Computed values

Compound & Space group & System & Theory & Result \\
\hline
K$_{2}$SnBr$_{4}$ & #12 & - & DFT-r2SCAN & computed electronic band gap 2.7 eV \\
YCu$_{4}$In & #216 & Ge$_{In}$, 1 of 8 replaced & DFT-r2SCAN & cell parameter a 7.168 Å; average nearest-neighbor distance at the 16-coordinate dopant site 3.002 Å; change in average atomic volume -0.503 % \\